Simulation summary

Within vdW-DF3-opt1, triclinic HgAlGaTe2Se2 in P1 (remark: doubtful: it includes the strain energy of another functional's geometry) is found to have an enthalpy of mixing ΔH_mix from the P1 end members HgGa2Te2Se2 and HgAl2Te2Se2 of 3.199 meV atom⁻¹.